First-principles data

single H adatom on the Al(110) surface by RPBE (remark: not checked against measurements) => adsorption energy from the free atom (negative if bound) -2.316 eV
a single Co adatom on Ta(110) with Mn in a quarter of its top layer by PBEsol (remark: the same calculation in r2SCAN+rVV10 missed its lab check on metal adatoms; the adatom is partly embedded, or the surface buckles under it; functionals disagree on its spin; the clean slab's structure differs between functionals; the added element's arrangement is assumed) => adsorption energy from the free atom (negative if bound) -5.794 eV